DFT results

| Compound | System | Method | Remark | Ordinary Hall coefficient R0 in the weak-field limit at 295 K, averaged over directions (negative for electron-like carriers) [×10⁻¹⁰ m³/C] |
|---|---|---|---|---|
| monoclinic Nb6C5 | r²SCAN meta-GGA geometry, axes labelled b, a, c from longest to shortest | PBEsol + Boltzmann transport with a constant relaxation time | the same calculation in r2SCAN missed its lab check on Hall coefficients for a constant mean free path | -1.55 |